According to r2SCAN, Ag2ScInO4 (P-3m1) has a 1D u_rms(Ag) at 0 K of 0.045 Å, a 1D u_rms(Sc) at 0 K of 0.042 Å, a 1D u_rms(In) at 0 K of 0.033 Å and a 1D u_rms(O) at 0 K of 0.053 Å.
According to r2SCAN, CuMg(SO4)2 (P2_1/c) has a 1D u_rms(Cu) at 0 K of 0.045 Å, a 1D u_rms(Mg) at 0 K of 0.052 Å, a 1D u_rms(S) at 0 K of 0.040 Å and a 1D u_rms(O) at 0 K of 0.059 Å.
At the r2SCAN level, β-potassium tetrafluoroargentate(II) shows a 1D u_rms(K) at 0 K of 0.060 Å, a 1D u_rms(Ag) at 0 K of 0.043 Å and a 1D u_rms(F) at 0 K of 0.071 Å.
According to r2SCAN, A15 V3Au (Pm-3n) has a 1D u_rms(V) at 0 K of 0.043 Å and a 1D u_rms(Au) at 0 K of 0.030 Å.